Simulation summary

We ran DFT (PBEsol) on ordered SrHf0.5Ti0.5O3 (No. 87) (+2.4% biaxial strain in the (110) plane) and found that its lattice constant c is 8.235 Å, its density is 6.328 g/cm³, its mean distance to the nearest neighbour is 2.117 Å, its shortest distance from Hf to its first shell of neighbours is 2.045 Å, its longest distance from Hf to its first shell of neighbours is 2.098 Å and its strain normal to the (110) plane is -1.271 %.

We ran r2SCAN meta-GGA on PbZrO3 (lead zirconium oxide) (No. 99) (+3.6% biaxial strain in the (100) plane, other dimensions held) and found that its calculated band gap is 2.5 eV.

We ran GFN1-xTB (tight binding) on a two-dimensional (2D) nanosheet of ordered W0.5Mo0.5SSe and found that its mean electron effective mass is 0.53 m_e.

We ran PBE0@PBE on SnGeSi10 (No. 8) and found that its calculated band gap is 1.5 eV.

We ran DFT (PBEsol) on Nb7Co6 (No. 166) and found that its volume is 14 Å³/atom.

When Bi2Sb4Se2Te7 (No. 8) (-3% biaxial strain in the (100) plane) is calculated with PBE+D3(BJ), the lattice constant a is 22.70 Å, the lattice constant b is 4.128 Å, the lattice constant c is 9.888 Å, the density is 7.281 g/cm³, the mean distance to the nearest neighbour is 2.959 Å and the shortest distance from Sb to its first shell of neighbours is 2.819 Å.

We ran DFT (PBE) on In3ScAl2N6 (No. 157) (-2.4% uniaxial strain along [11-20]) and found that its energy relative to the unstrained cell is 4.336 meV/atom and its uniaxial stress, positive in tension is -4.081 GPa.

When B2 YRh (No. 221) is calculated with PW91 (remark: without LO-TO splitting), the highest zone-center phonon frequency is 149 cm-1.

When K2SeBr6 (Fm-3m) (+1% uniaxial strain along [110]) is calculated with DFT (PBE) (remark: doubtful), the hole mass (harmonic mean over directions) is 1.173 m_e.

We ran DFT (PBEsol) on PdAuBi4Sb4 (No. 21) and found that its volume is 27 Å³/atom.

We ran r2SCAN meta-GGA on SbBP2 (No. 156) (remark: without LO-TO splitting) and found that its highest zone-center phonon frequency is 789 cm-1.

When SnZn2O3 (No. 156) is calculated with SevenNet-0 (machine-learned potential), the volume is 15 Å³/atom.